Within strained cells' stresses (r2SCAN), 2H-LiTaSe2 (space group P63/mmc) (temperature: 300, bands: hse06, carriers: holes, doping: 19) is found to have a longitudinal elastic stiffness given to AMSET of 146 GPa.
Sc3Au3Sb4 (space group I-43d) (temperature: 300, bands: hse06, carriers: holes, doping: 19) was studied in strained cells' stresses (r2SCAN), where its longitudinal elastic stiffness given to AMSET equals 137 GPa.